Simulation summary

Calculations on SbSeI (Pnma) with optB86b-vdW yield a mass per unit volume of 5.72 g/cm^3 and an energy above the lowest-energy combination of other phases of -38 meV atom⁻¹. In experiments on it, the density is 5.8 g/cm³ (single crystal).